Simulation summary

Task: estimate the r2SCAN+rVV10 result for monoclinic TaGaCs2Se4S (space group P2_1).
Answer: energy of formation -1.20 eV/atom

Task: estimate the DFT-r2SCAN result for W3OsC2 (space group P-6m2).
Answer: energy of formation -0.07 eV/atom

Q: What does DFT-r2SCAN give for orthorhombic TiMg4N4 (space group Cmcm)?
A: The energy of formation is -1.08 eV/atom.

Q: What does r2SCAN+rVV10 give for antiperovskite Sr3GeO (space group Pnma)?
A: The energy of formation is -1.64 eV/atom.

Task: estimate the DFT-r2SCAN result for orthorhombic ReMo8Al6N18 (space group Amm2).
Answer: energy of formation -0.91 eV/atom

Task: estimate the DFT-r2SCAN result for rhombohedral Re2W3Ba8O24 (space group R-3m).
Answer: energy of formation -2.69 eV/atom

Task: estimate the DFT-HSE06 result for cubic SnMg6O8 (space group P4_332).
Answer: energy of formation -2.53 eV/atom

Task: estimate the r2SCAN+rVV10 result for trigonal InBiSe3 (space group P321).
Answer: energy of formation -0.54 eV/atom

Q: What does r2SCAN+rVV10 give for rhombohedral In3Ge2Te6 (space group R-3m) (ISPIN = 1)?
A: The energy of formation is -0.26 eV/atom.

Task: estimate the r2SCAN+rVV10 result for cubic TiRu2Si (space group Fm-3m).
Answer: energy of formation -0.98 eV/atom

Task: estimate the DFT-r2SCAN result for orthorhombic TiCa2O4 (space group Pbca).
Answer: energy of formation -3.36 eV/atom

Task: estimate the r2SCAN+D4 result for CdI2-type germanium ditelluride.
Answer: energy of formation 0.09 eV/atom

Q: What does r2SCAN+U give for monoclinic WK3O5 (space group C2/c)?
A: The energy of formation is -1.99 eV/atom.

Task: estimate the r2SCAN+rVV10 result for monoclinic WCd2Rb4O2F10 (space group Pm).
Answer: energy of formation -2.75 eV/atom

Q: What does r2SCAN+rVV10 give for tetragonal InHgP2 (space group P-4m2)?
A: The energy of formation is 0.07 eV/atom.

Q: What does HSEsol give for tetragonal Zn8Ge3SiO16 (space group P-4m2)?
A: The energy of formation is -1.79 eV/atom.